* Ba2CaHf3O9 (space group P-3m1, no. 164): r²SCAN theoretical density 7.721 g/cc, mean distance to the closest neighbouring atom 2.239 Å, length of lattice vector a 5.867 Å, length of lattice vector c 7.172 Å, average Hf-site bond length (6 nearest neighbors) 2.073 Å
* Sc2CoSiN4 (space group P-6m2, no. 187): PBE E_form -0.70 eV/atom
* GaAlPSb (space group Pmm2), -1% biaxial strain in the (010) plane: PBEsol (remark: without LO-TO splitting) top zone-centre optical mode 400 1/cm
* AgSn3 (space group Pm-3m, no. 221): PBE mean atomic volume 25.5 Å³/atom
* Pb3ZrTi2O9 (space group P4mm, no. 99), +1.2% biaxial strain parallel to (100): r²SCAN calculated energy gap 2.21 eV
* NbMo3S8 (space group P-6m2): rSCAN density of electronic states g(E) within roughly 0.4 eV on either side of the Fermi level 0.194 states/eV per atom
* ordered Sn0.5Ge1.5SiN4 (space group Pm, no. 6): MACE-MPA-0 (machine-learned potential) E_form -0.38 eV/atom
* MnNiP (space group Pnma): PBEsol density of electronic states g(E) within roughly 0.4 eV on either side of the Fermi level 0.643 states/eV per atom, spin polarisation near the Fermi level -46.34 %, largest local magnetic moment (spin contribution) 1.903 μB